First-principles data

Compound	Space group	Case	Functional	Remark	Shortest distance between two atoms [Å]
Al2AsGaN2	P2_1	-	GGA-PBE	-	1.919
CNNb2	C2/m	-	GGA-PBE	-	2.189
BiGaO3	C2/m	-	GGA-PBE	-	1.935
CoFe2Mn2	Cm	-	GGA-PBEsol	-	2.412
InGaAlP3	Cm	-	GGA-PBE	-	2.375
Al4Ni3	C2/m	-	GGA-PBEsol	-	2.375
Al5As3PSb	Cm	-	r²SCAN	-	2.385
HfTiO4	C2	-	GGA-PBEsol	doubtful	1.880
AgF4Li	P2_1/c	-	GGA-PBEsol	-	1.909
thortveitite-type As2Mg2O7	-	-	GGA-PBEsol	-	1.696
CsF4H2K (100) surface	I422	14.8 Å film	GGA-PBEsol	doubtful: the cells may differ in a second way, such as a distortion that only some of them made, so their differences needn't come from the stated change	1.096
Se2Zr	P2_1/c	-	GGA-PBEsol	-	2.604